Simulation summary

[HSE06 hybrid DFT] rutile SnO2 in P42/mnm, N on O's site next to a vacancy of O, charge +2, spin 1/2, about C2v symmetry, nucleus: Sn with 5 O at 2.03 to 2.06 Å and 1 N at 2.25 Å, 2.25 Å from the atom with the most spin (remark: the isotropic part lacks core polarization): smallest-magnitude ¹¹⁹Sn A-tensor principal component = 143 MHz, ¹¹⁹Sn HFC tensor principal value (second largest in magnitude) = 143 MHz, A(¹¹⁹Sn) principal value (largest in magnitude) = 162 MHz